First-principles data

Q: What does r2SCAN+rVV10//rev-vdW-DF2 give for AlH3Cl* + RuCl3* → RuHCl3* + AlH2Cl* on Ru(0001) (remark: the same calculation in rev-vdW-DF2 missed its lab check; only an estimate, as no saddle converged)?
A: The activation barrier from the separately adsorbed reactants is 0.51 eV.

Task: estimate the rev-vdW-DF2 result for the surface reaction Mo(CO)6* + O* ⟶ Mo(CO)5* + CO2* on the Mo(110) slab (remark: this method missed its lab check; a lower path, on which other bonds change too, may exist).
Answer: activation barrier from the separately adsorbed reactants 1.72 eV